Si(100)-(2×1), with one H on each dimer atom, then modified (H replaced by Cl: 6.8 per nm²), recoil ejection of SiCl from the surface, kick along the outward normal to the group SiCl as a whole, which has 3 Si-Si bonds to the surface and whose Si lies 1.94 Å below the highest atom, 1.18 nm² cell at 0 K, one trajectory after a recoil of 9.526 eV | r2SCAN molecular dynamics | Δz of SiCl at 9.72 fs 0.51 Å | Δz of SiCl at 20.19 fs 1.01 Å | Δz of SiCl at 33.85 fs 1.55 Å | Δz of SiCl at 50.62 fs 2.07 Å | Δz of SiCl at 69.29 fs 2.55 Å | Δz of SiCl at 91.66 fs 3.03 Å
wurtzite GaN, substitutional silicon on the gallium site next to a missing gallium atom, charge +1, spin 3/2, about C1 symmetry, nucleus: Si with 4 N at 1.71 to 1.81 Å, part of the defect, 5.15 Å from the atom with the most spin | PBEsol on HSE06 geometries (remark: a state with opposed spins is lower; the ground state is unsure) | local spin population from Voronoi analysis 0.003 electrons
InGaZnO₄ (amorphous), O atom (of a hydroxyl; neighbours Zn at 1.96 Å (which has 4 O), Ga at 2.08 Å (5 O), Zn at 2.31 Å (5 O); H at 0.970 Å; 0.97 Å from the defect) at interstitial H (charge -1; as a hydroxyl; nearest metals Zn at 2.4 Å, Ga at 2.4 Å, Zn at 2.7 Å, In at 3.1 Å and In at 3.3 Å) | r2SCAN meta-GGA (remark: such values missed their lab check; a learned potential made the glass; metals trap two of the electrons, and in HSE06 such forms are almost never as stable as charge +1; includes a lasting rearrangement of the glass) | ¹⁷O quadrupole coupling C_Q (eQV_zz/h) -6.75 MHz | ηQ 0.28
wz-AlN with a cation-site Sc concentration of 25%, (0001) film, +2% epitaxial strain, one Al₃₆Sc₁₂N₄₈ SQS supercell | r2SCAN+rVV10 (remark: not checked against measurements) | piezoelectrically stiffened longitudinal sound velocity along the c axis 9.02 km s⁻¹
bare Co(0001), ordered monolayer of the sulfonic acid C4H10O3S (R-SO3H → RSO3* + ½ H2, R = butyl), 3.17 molecules per nm², 1 per cell | BEEF-vdW on rev-vdW-DF2 geometries (remark: not checked against measurements; uncertain by about 0.2 μB) | adsorption-induced change in the spin magnetic moment of the ferromagnetic slab 0.0 μB per molecule
A7 P (R-3m), crystal structure from r2SCAN | PBEsol + Boltzmann transport with a constant relaxation time (remark: the same calculation in r2SCAN missed its lab check on Hall coefficients for a constant mean free path; without dispersion, so weakly bound layers or chains may lie too far apart; the mean Hall coefficient's sign depends on the scattering that is assumed) | ordinary Hall coefficient for B ∥ a and ωcτ ≪ 1 at 295 K (RH < 0 for electrons) 15.0 ×10⁻¹⁰ m³/C | low-field ordinary Hall coeff. (295 K, B ∥ c, n-type negative) 2.37 ×10⁻¹⁰ m³/C | low-field ordinary Hall constant at 295 K, averaged over field directions (positive if hole-like) 10.8 ×10⁻¹⁰ m³/C
gaseous Ir(NH2)⁺, quartet, cation of: amidoiridium | ωB97X-D3(BJ) | Hirshfeld charge of the iridium atom 0.76 e | Hirshfeld fragment charge of the amide (NH2) ligand 0.24 e | Hirshfeld spin on Ir 2.46 | Hirshfeld spin population of the amido group 0.54
corundum (Al₂O₃), substitutional nitrogen on the oxygen site, charge 0, spin 1/2, about C2 symmetry, nucleus: O with 4 Al at 1.86 to 1.97 Å, 2.87 Å from the atom with the most spin, mean of 2 alike | PBEsol on HSE06 geometries | ¹⁷O hyperfine coupling (Axx + Ayy + Azz)/3 -2.17 MHz | anisotropic ¹⁷O hyperfine coupling constant b (A∥ = a + 2b) -2.89 MHz | e²qQ/h for ¹⁷O 2.24 MHz | local spin population from Voronoi analysis 0.016 electrons
gas-phase reaction GeF2 → GeF + F | CCSD(T)//PBE0-D3(BJ) | enthalpy of bond dissociation at 298 K 545.4 kJ/mol
Sc,Nb-codoped polar orthorhombic Hf₀.₅Zr₀.₅O₂ (Pca2₁) with 12.5% Sc and 12.5% Nb on the cation sites, zero stress, one Hf₁₂Zr₁₂Sc₄Nb₄O₆₄ SQS supercell, coherent switching, oxygen moving across the cation planes, Pbcm pathway | HSE06 on r2SCAN+rVV10 geometries | computed bandgap (at the transition state) 4.5 eV
cleavage of the RuO(OH)–O bond in gas-phase RuO₂(OH) | r2SCAN-D4//ωB97X-D3(BJ) (remark: not checked against measurements; a ground state's spin is unsure) | bond dissociation energy D_0 5.39 eV
rutile TiO2 with 1 Mg for Ti and 1 interstitial Mg in 8 formula units, lowest arrangement found, stress-free, space group P1, the ideal rutile cell's axes a ≤ b, single domain at 0 K and fixed strain | GGA-PBEsol (remark: the same calculation in r2SCAN+rVV10 missed its lab check; undoped rutile TiO2 comes out much too soft) | minimum eigenvalue of the total (electronic + ionic) dielectric tensor 12.7 | middle eigenvalue of ε_static 46.7 | ε_static (largest eigenvalue) 54.7
V_O in amorphous In-Ga-Zn-O (In:Ga:Zn = 2:1:2 at. ratio), realization no. 6 of the 161-atom cell | HISS + transition-state theory with r2SCAN prefactors (remark: a learned potential made the glass; not checked against measurements; the highest saddle's energy is only estimated; corrected for the glass's own relaxation) | log10 of the defect diffusivity in cm²/s, charge +2, 100 °C -24.3 | log10 of the defect diffusivity in cm²/s, charge +2, 200 °C -19.5 | log10 of the defect diffusivity in cm²/s, charge +2, 300 °C -16.4 | log10 of the defect diffusivity in cm²/s, charge +2, 400 °C -14.2
entrance-channel complex of the gas-phase MoO₂Cl₂ + H₂O₂ → MoO₂(OOH)Cl + HCl protolysis, S = 0 | PW6B95-D3(BJ)//ωB97X-D3(BJ) (remark: not checked against measurements) | enthalpy at 298 K with respect to the infinitely separated reactants -32.7 kJ/mol
AlMeCl2 adsorbed on bare NiSi(010), in the setting Pnma, whose b is the shortest axis, molecular adsorption, coverage 0.89 nm⁻² | vdW-DF2 (remark: the thin slab distorts; the surface is metastable, as it has a lower form; at best metastable, as a reacted form is lower in r2SCAN+rVV10) | shortest bond from adsorbate Al to surface Si 2.51 Å
atomic O adsorbed on Ir(111) precovered with 2.9 CH2CHCH2 per nm², 1.03 nm² cell | r2SCAN+rVV10//rev-vdW-DF2 (remark: the same calculation in rev-vdW-DF2 missed its lab check on clean surfaces) | formation energy relative to H₂O(g) and H₂(g) 0.31 eV | adsorption energy difference from the bare surface (positive if weaker) -0.12 eV
HfO₂ (Pca2₁), missing hafnium atom next to a missing oxygen atom, minimum-energy configuration at every charge state | HSE06 hybrid DFT (remark: the supercell may bias an open shell's anisotropy; not checked against measurements) | ∂E^f/∂ε_biax, (001) plane, tensile ε > 0, q = -3, EF = VBM -74 meV/% | strain derivative of the defect formation energy under uniaxial tension along [100], charge state -3, Fermi level at the VBM 33 meV/%
gaseous WF5(NEtMe)⁻, doublet, anion of: (ethylmethylamido)pentafluorotungsten | ωB97X-D3(BJ) | Hirshfeld charge of the tungsten atom 0.66 e | minimum Hirshfeld charge on a single F atom -0.34 e | most positive stockholder (Hirshfeld) charge of any F atom -0.27 e | NMeEt ligand charge (Hirshfeld) -0.24 e | Hirshfeld spin on W 0.79 | lowest Hirshfeld spin population on a single F atom 0.04
otherwise H-covered Si(001)-2×1, with one Ga atom as the first atom's partner in its dimer, reaction Cl* + H* → HCl(g) (recombinative desorption) at neighbouring atoms of two dimers in one row (Si-Cl and Si-H), no H on Ga, 2.36 nm² cell | HSE06-D3(BJ)//r2SCAN+rVV10 (remark: not checked against measurements) | energy of reaction to the separated products 3.09 eV | reaction energy to the adsorbed products, before desorption 2.79 eV | E_des of the gaseous product 0.30 eV
wz-AlN with a cation-site In concentration of 33.3%, σ = 0, single SQS configuration, Al₃₂In₁₆N₄₈ | GGA-PBEsol (remark: the same calculation in r2SCAN+rVV10 missed its lab check) | kt2 (electromechanical coupling) 5.2 %
a Si dangling bond (backed by one Ge, one O and one Si) near the interface of HfO2/SiO2 on Si0.75Ge0.25(001) strained to Si, 0.6 Å into the Si0.75Ge0.25 from interface 1, the upper (001) face of Si0.75Ge0.25 against SiO2, total charge 0, reaction: Si-H + H2O → Si-OH + H2 | r2SCAN meta-GGA (remark: one path at one site in one model; the products have a lower arrangement; not checked against measurements) | energy of the transition state relative to the final state 1.53 eV | reaction energy, ΔE 1.83 eV
gas-phase reaction BiMe2(NCO) → BiMe2 + NCO | PBE0-D3(BJ) (remark: not checked against measurements) | enthalpy of bond dissociation at 298 K 309.6 kJ/mol | molar reaction entropy Δ_rS_m at 298 K and 1 bar 154 J/(mol K)
BBr adsorbed on Mo(321) | r2SCAN+rVV10//rev-vdW-DF2 (remark: the same calculation in rev-vdW-DF2 missed its lab check; some starts fell apart, so it may be short-lived) | formation energy referenced to gas-phase BH₃, HBr and H₂ -3.08 eV
MgO (Fm-3m), substitutional carbon on the magnesium site, charge state +2, off-center C, free-carrier scattering neglected, defect concentration 1×10²⁰ cm⁻³ | HSE06 (partly with r2SCAN force constants) + T-matrix and Boltzmann transport (remark: the same calculation in r2SCAN missed its lab check on dopants that give free carriers; the defect's scattering is probably a little low) | loss of lattice thermal conductivity (LTC) at 300 K 34 % | thermal resistivity increment ΔW (300 K) 9.3 m K/kW